Simulation summary

MgCo4O8 (space group R3m) was studied in r²SCAN+U, where its electron mass m* in the basal (ab) plane equals 1.9 m_e.
γ-Zn3(PO4)2 (space group P21/c) was studied in r2SCAN, where its electron effective mass in a direction tilted 10 degrees from the a axis equals 0.42 m_e, its conduction-band effective mass along b equals 0.45 m_e and its effective electron mass at 10° to the ab-plane normal equals 0.49 m_e.
AgCuHg2F8 (space group P-1) was studied in r2SCAN, where its electron m* at 4° relative to the c axis equals 1.7 m_e, its electron m* at 17° relative to [1−10] equals 3.6 m_e and its electron m* at 5° relative to [110] equals 10 m_e.
BiInS3 (space group P2_1/m) was studied in r²SCAN+rVV10, where its conduction-band effective mass along b equals 0.20 m_e, its electron effective mass at 6° from the normal to the bc plane equals 0.49 m_e and its electron m* at 6° relative to the c axis equals 0.65 m_e.
Within r²SCAN+rVV10, C12H14CaN8 (space group P2_1/c) is found to have a conduction-band effective mass along b of 3.0 m_e, an electron effective mass at 15° from the normal to the bc plane of 5.8 m_e and an electron m* at 15° relative to the c axis of 9.5 m_e.
NASICON-type CsZr2(PO4)3 was studied in r2SCAN, where its electron mass m* in the basal (ab) plane equals 5.0 m_e and its electron effective mass along [001] equals 5.6 m_e.
Within r²SCAN+rVV10, NbS2Br2 (space group C2/m) is found to have an electron effective mass in a direction tilted 3 degrees from the a axis of 0.79 m_e, a conduction-band effective mass along b of 1.4 m_e and an effective electron mass at 3° to the ab-plane normal of 2.8 m_e.
Within r²SCAN+rVV10, AgI (space group P6_3mc) is found to have an electron mass m* in the basal (ab) plane of 0.30 m_e and an electron effective mass along [001] of 0.20 m_e. Experiment gives AgI (phase not stated) an electron mass of 0.53 m_e (weighted average over directions).